Simulation summary

According to transition-state theory on rev-vdW-DF2//r2SCAN+rVV10, the reaction Mo(CO)5* + H2 → Mo(CO)4(H2)* + CO on hydroxylated monoclinic ZrO2(-111), with 4.5 bridging OH per nm², carrying the product of Mo(CO)6 → Mo(CO)5* + CO (1.33 nm² cell, gas at 10 Pa) (remark: not checked against measurements; the ligand could probably leave far faster unaided) has a log10(r_net / s⁻¹) per site at 150 °C, competing reactions neglected of -8.3, a log10(r_net / s⁻¹) per site at 250 °C, competing reactions neglected of -5.9, a log10(r_net / s⁻¹) per site at 350 °C, competing reactions neglected of -4.2 and a log10(r_net / s⁻¹) per site at 450 °C, competing reactions neglected of -3.0.
At the transition-state theory on rev-vdW-DF2//r2SCAN+rVV10 level, the reaction [C4H7O]* + Hf(NEtMe)4 → NEtMe* + [C4H7O]Hf(NEtMe)3* (Hf(NEtMe)4 = tetrakis(ethylmethylamido)hafnium) at a full inhibitor layer of butanal (bound by butanal → C4H7O* + ½ H2; 4.0 per nm²), less one molecule per cell, on bare W(110) surface (in-plane cell area 1.48 nm², pressure of the gas 10 Pa) (remark: not checked against measurements; from a constrained structure, not a true saddle; the product can fall back, so it assumes a further step that takes 1 s; with estimated vibrations) shows a log10(r_net / s⁻¹) per site at 150 °C, competing reactions neglected of -25.0, a log10(r_net / s⁻¹) per site at 250 °C, competing reactions neglected of -21.6 and a log10(r_net / s⁻¹) per site at 350 °C, competing reactions neglected of -20.3.
At the transition-state theory on rev-vdW-DF2//r2SCAN+rVV10 level, the reaction MoF6 → MoF5* + F* at a full inhibitor layer of butylphosphonic acid (bound by BuPO3H2 + OH* → PC4H10O3* + H2O; 3.4 per nm²), less one molecule per cell, on a-SiO2 with a surface OH coverage of 4.1 per nm² (in-plane cell area 1.45 nm², pressure of the gas 10 Pa) (remark: not checked against measurements; an unconfirmed saddle; one patch of a glass that a learned potential made; the product can fall back, so it assumes a further step that takes 1 s; the slab has a lower form; with estimated vibrations) shows a log10(r_net / s⁻¹) per site at 250 °C, competing reactions neglected of -15.1, a log10(r_net / s⁻¹) per site at 400 °C, competing reactions neglected of -14.9 and a log10(r_net / s⁻¹) per site at 550 °C, competing reactions neglected of -14.7.
According to transition-state theory on HSE06-D3(BJ)//r2SCAN+rVV10, the reaction Ru(dmbd)(CO)3 → RuC9H10O3(NH2)* (in which the surface's Si-N bond parts, with what it took from the surface in brackets; Ru(dmbd)(CO)3 = tricarbonyl(2,3-dimethylbutadiene)ruthenium) at a full inhibitor layer of butanal (bound by butanal → C4H8O*; 0.9 per nm²) on amorphous Si3N4 with 4.3 NH2 and 4.3 NH per 100 Å² of surface (in-plane cell area 1.16 nm², pressure of the gas 10 Pa) (remark: not checked against measurements; its edge-sharing tetrahedra may be unusually reactive; one patch of a glass that a learned potential made; the product can fall back, so it assumes a further step that takes 1 s; the slab has a lower form; with estimated vibrations) has a log10(r_net / s⁻¹) per site at 150 °C, competing reactions neglected of -16.4, a log10(r_net / s⁻¹) per site at 250 °C, competing reactions neglected of -16.4 and a log10(r_net / s⁻¹) per site at 350 °C, competing reactions neglected of -16.3.
At the transition-state theory on optB88-vdW//r2SCAN+rVV10 level, the reaction MoF6 → MoF5* + F* (with one of the surface's O pulled off it and onto the Mo in the product's settled form) on a-HfO2 with a surface OH coverage of 6.7 per nm² (in-plane cell area 1.19 nm², pressure of the gas 10 Pa) (remark: r2SCAN+rVV10 missed its lab check on sticking probabilities; a higher saddle may lie on the way; includes a rearrangement of the surface; one patch of a glass that a learned potential made; other bonds change too) shows a log10(r_net / s⁻¹) per site at 150 °C, competing reactions neglected of 4.2, a log10(r_net / s⁻¹) per site at 250 °C, competing reactions neglected of 4.2, a log10(r_net / s⁻¹) per site at 350 °C, competing reactions neglected of 4.2 and a log10(r_net / s⁻¹) per site at 450 °C, competing reactions neglected of 4.1.
According to transition-state theory on optB88-vdW//r2SCAN+rVV10, the reaction Ru(EtCp)2 → C14H17Ru* + H* (by C-H scission; Ru(EtCp)2 = bis(ethylcyclopentadienyl)ruthenium) at a full inhibitor layer of trichloro(propyl)silane (bound by Si(nPr)Cl3 → SiC3H7Cl* + 2 Cl*; 1.3 per nm²) on bare Ru(0001) surface (in-plane cell area 1.57 nm², pressure of the gas 10 Pa) (remark: not checked against measurements; from a constrained structure, not a true saddle; the inhibitors move aside, over an unknown barrier; with estimated vibrations) has a log10(r_net / s⁻¹) per site at 150 °C, competing reactions neglected of 4.2, a log10(r_net / s⁻¹) per site at 250 °C, competing reactions neglected of 4.1 and a log10(r_net / s⁻¹) per site at 350 °C, competing reactions neglected of 4.1.
At the transition-state theory on HSE06-D3(BJ)//r2SCAN+rVV10 level, the reaction C3H9OSi* + H2 → C3H10OSi + H* at a full inhibitor layer of hexamethyldisilazane (bound by SiMe3(NHSiMe3) + H* → SiC3H9* + SiC3H11N; 2.7 per nm²) on a-Al2O3 with a surface OH coverage of 7.2 per nm² (in-plane cell area 1.11 nm², pressure of the gas 10 Pa) (remark: r2SCAN+rVV10 missed its lab check on layers' densities and losses; one patch of a glass that a learned potential made; the slab has a lower form) shows a log10(r_net / s⁻¹) per site at 150 °C, competing reactions neglected of -19.1, a log10(r_net / s⁻¹) per site at 250 °C, competing reactions neglected of -14.0, a log10(r_net / s⁻¹) per site at 350 °C, competing reactions neglected of -10.7 and a log10(r_net / s⁻¹) per site at 450 °C, competing reactions neglected of -8.7.
According to transition-state theory on rev-vdW-DF2//r2SCAN+rVV10, the reaction MoCl5 → MoCl4* + Cl* at a full inhibitor layer of 3-hexyne (bound by hexyne → C6H9* + ½ H2; 3.4 per nm²) on bare Co(0001) surface (in-plane cell area 1.47 nm², pressure of the gas 10 Pa) (remark: not checked against measurements; a product has no bond to the surface, and might desorb; each molecule is taken to wait as the bound ion; from a constrained structure, not a true saddle; the adsorbed precursor is ionized, so this holds only at about one per cell; the product can fall back, so it assumes a further step that takes 1 s; with estimated vibrations) has a log10(r_net / s⁻¹) per site at 250 °C, competing reactions neglected of -1.5, a log10(r_net / s⁻¹) per site at 400 °C, competing reactions neglected of -4.3 and a log10(r_net / s⁻¹) per site at 550 °C, competing reactions neglected of -6.1.
According to transition-state theory on rev-vdW-DF2//r2SCAN+rVV10, the reaction AlEt3 → AlEt2* + Et* (AlEt3 = triethylaluminium) on bare Mo(110) surface (in-plane cell area 1.12 nm², pressure of the gas 10 Pa) (remark: this method missed its lab check on sticking probabilities) has a log10(r_net / s⁻¹) per site at 150 °C, competing reactions neglected of 4.4, a log10(r_net / s⁻¹) per site at 250 °C, competing reactions neglected of 4.3, a log10(r_net / s⁻¹) per site at 350 °C, competing reactions neglected of 4.1 and a log10(r_net / s⁻¹) per site at 450 °C, competing reactions neglected of 3.7.
At the transition-state theory on r2SCAN+rVV10 level, the reaction Ru(chd)(CO)3 → Ru(chd)(CO)2* + CO* (Ru(chd)(CO)3 = tricarbonyl(1,3-cyclohexadiene)ruthenium) at a full inhibitor layer of butanal (bound by butanal → C4H7O* + ½ H2; 5.6 per nm²), less one molecule per cell, on bare TiN(100) (1.78 nm² cell, gas at 10 Pa) (remark: not checked against measurements; its electronic state is in doubt; the product can fall back, so it assumes a further step that takes 1 s; with estimated vibrations) shows a log10(r_net / s⁻¹) per site at 150 °C, competing reactions neglected of -23.1, a log10(r_net / s⁻¹) per site at 250 °C, competing reactions neglected of -21.6 and a log10(r_net / s⁻¹) per site at 350 °C, competing reactions neglected of -20.6.
According to transition-state theory on r2SCAN+rVV10, the reaction OH* + aniline → NHPh* + H2O on Si(100)-(2×1), with one OH and one H on each dimer, and every OH on the same side of the row (1.18 nm² cell, gas at 10 Pa) (remark: this method missed its lab check on sticking probabilities; with estimated vibrations) has a log10(r_net / s⁻¹) per site at 150 °C, competing reactions neglected of -11.4, a log10(r_net / s⁻¹) per site at 250 °C, competing reactions neglected of -9.6, a log10(r_net / s⁻¹) per site at 350 °C, competing reactions neglected of -8.3 and a log10(r_net / s⁻¹) per site at 450 °C, competing reactions neglected of -7.3.
At the transition-state theory on rev-vdW-DF2//r2SCAN+rVV10 level, the reaction C5H7O2* + H2 → Hacac + H* at a full inhibitor layer of acetylacetone (enol) (bound by Hacac → C5H7O2* + ½ H2; 2.7 per nm²) on bare Cu(111) (1.48 nm² cell, gas at 10 Pa) (remark: r2SCAN+rVV10 missed its lab check on layers' densities and losses) shows a log10(r_net / s⁻¹) per site at 150 °C, competing reactions neglected of -3.7, a log10(r_net / s⁻¹) per site at 250 °C, competing reactions neglected of -2.5, a log10(r_net / s⁻¹) per site at 350 °C, competing reactions neglected of -1.7 and a log10(r_net / s⁻¹) per site at 450 °C, competing reactions neglected of -1.1.